## α-cristobalite SiO2(101) surface with 4.9 single silanol groups per nm², band of the antisymmetric C-H stretch of CH3 bonded to N (the lower in wavenumber of 2 such; 5 modes per cell) at the reacting site after the step Hf-O-H* + Zr(NMe2)4 → Hf-O-Zr(NMe2)3* + HNMe2 (earlier: HfCl4 binds at O-H and loses Cl as HCl, then H2O replaces the grafted group's Cl with OH, releasing HCl (three times)), cell area 1.6 nm²
r2SCAN+rVV10 results
remark: the product may have lower forms
mean length of the bonds involved in the stretch: 1.102 angstrom
Cartesian harmonic force constant k coupling the two atoms along their bond: 27.3 eV/Å²